Calculated properties

Calculations on orthorhombic Ba2PN3 in Cmce with hybrid DFT (HSE06) yield a theoretical electronic band gap of 2.49 eV.
With an optimally tuned hybrid with spin-orbit coupling, we obtain for tetragonal AgZn2BO4 in I-42m a theoretical electronic band gap of 2.74 eV.